Computed values

[PBEsol ΔSCF on r2SCAN geometries] tetragonal SrTiO₃ [I4/mcm, no. 140], scandium on the titanium site neighboring scandium on the titanium site (Sc_{Ti}–Sc_{Ti}), charge 0, atom: O with 2 Sc at 1.98 to 2.02 Å and 2 Sr at 2.47 to 2.56 Å, 2.0 Å from the defect (remark: such values missed their lab check): ΔEB(O 1s) relative to the same site in the perfect lattice = -0.40 eV, O 1s core-level binding energy shift relative to the average over O sites in the perfect crystal = -0.40 eV
[r2SCAN ΔSCF] rutile GeO₂ [P4₂/mnm, no. 136], silicon on the germanium site neighboring antimony on the germanium site (Si_{Ge}–Sb_{Ge}), charge +1, atom: O with 1 Si at 1.81 Å, 1 Ge at 1.96 Å and 1 Sb at 1.96 Å, 1.8 Å from the defect (remark: such values missed their lab check): O 1s core-level binding energy shift from the defect-free crystal = 0.71 eV, initial-state term of ΔEB(O 1s) (defective minus perfect crystal) = 0.64 eV, core-hole screening component of the oxygen 1s XPS chemical shift vs. the defect-free crystal = 0.07 eV
[HSE06 ΔSCF on r2SCAN geometries] amorphous In-Ga-Zn oxide (In:Ga:Zn = 3:1:1), O atom (of those within 4 Å) whose 1s level changes most at an O vacancy (charge 0) (remark: not checked against measurements; a learned potential made the glass; some sites may ionize in a larger cell; some sites aren't minima in HSE06; some sites include a lasting rearrangement of the glass): avg. ΔBE(O 1s) (31 sites, vs. mean O BE of the defect-free film) = 0.08 eV, O 1s chemical shift with respect to the average O 1s binding energy in the defect-free film, lowest of 31 sites = -0.63 eV, highest of 31 site-resolved oxygen 1s binding-energy shifts, with the oxygen mean in the defect-free film taken as zero = 0.78 eV, 1-sigma scatter of the oxygen 1s core-electron binding energy shift (ΔCEBE) across 31 sites = 0.42 eV, O 1s core-level binding energy shift relative to the O average in the defect-free film, averaged over the 3 sites bonded to 2 In and 1 Ga = -0.01 eV, mean O 1s core-level binding-energy shift over the 3 sites bonded to 2 In, 1 Ga and 1 Zn (relative to the O mean in the defect-free film) = 0.30 eV
[r2SCAN ΔSCF on HSE06 geometries] Al₂SiO₅ on (0001) GaN, O atom (bonded to 1 Si at 1.56 Å and 1 Al at 1.73 Å with an angle of 163°; 3.3 Å from the defect's centre; 2.7 Å into the amorphous Al2SiO5 from the interface at the Ga face (0001) of GaN) at a Ga dangling bond (backed by three N) with added F (charge 0; 0.2 Å into the GaN from the interface at the Ga face (0001) of GaN) in a stack (remark: atoms' shifts narrowly missed their lab check; one small model of the interface): O 1s CLS vs. mean BE inside defect-free a-Al₂SiO₅ = -0.74 eV
[HSE06 ΔSCF on r2SCAN+rVV10 geometries] a-Si₃N₄ with 4.3 NH₂/nm² and 4.3 NH/nm², O atom (in a molecule with no bond to the surface; bonded to H and C; accepting an H bond from N, donating an H bond to N) of intact adsorbed MeOH, adsorbed at a surface density of 0.86 × 10¹⁴ per cm² (remark: not checked against measurements; one small patch, and a learned potential made the glass; the surface is metastable, as it has a lower form): O 1s core-level shift (CLS) with respect to O bonded to H and C in gas-phase MeOH = -2.61 eV
[HSE06 ΔSCF on r2SCAN geometries] a-InGaZnO (In:Ga:Zn = 3:2:1), O atom (neighbours In at 2.06 Å (which has 6 O), In at 2.06 Å (6 O), In at 2.13 Å (6 O); 3.76 Å from the defect) at interstitial H (charge -1; as H on metal; nearest metals Ga at 1.5 Å, In at 2.3 Å, Ga at 3.4 Å, Ga at 3.7 Å and Zn at 3.8 Å) (remark: not checked against measurements; a learned potential made the glass; usually not the lowest form at this charge; includes a lasting rearrangement of the glass; without the cell's charged background, about 0.2 eV higher per unit of positive charge): O 1s chemical shift in binding energy, referenced to the average of all O sites in the defect-free film = -0.90 eV
[r2SCAN ΔSCF on HSE06 geometries] amorphous HfO₂ on an amorphous SiO₂ substrate, O atom (bonded to 1 O at 1.45 Å, 1 Si at 1.75 Å and 1 Hf at 2.33 Å; bonded to the added O; 1.7 Å into the amorphous SiO2 from the interface) at interstitial O (charge 0; 2.2 Å into the amorphous SiO2 from the interface) in a stack (remark: atoms' shifts narrowly missed their lab check; one small model of the interface; a final state kept from drawing electrons into an empty level; includes this model's interface dipole): O 1s CLS vs. mean BE inside defect-free a-HfO₂ = 3.68 eV
[HSE06 ΔSCF] SiO2 on Si3N4, added O atom (bonded to 2 Si at 1.61 to 1.62 Å with an angle of 121°; 2.9 Å into the amorphous Si3N4 from the interface) at interstitial O (charge 0; 2.9 Å into the amorphous Si3N4 from the interface) in a stack (remark: atoms' shifts narrowly missed their lab check; one small model of the interface; atoms move off their sites; includes this model's interface dipole): O 1s CLS vs. mean BE inside defect-free a-SiO₂ = -0.64 eV